Computed values

tetragonal FeNi₆ in I4/mmm by EAM (force field) -> stiffness matrix element C44 157.9 GPa, Poisson's ratio from the Hill-averaged bulk and shear moduli 0.286, longitudinal wave speed cL in a polycrystal 6.254 km s⁻¹, polycrystalline transverse sound velocity 3.423 km s⁻¹, Debye temperature from elastic wave velocities 515.4 K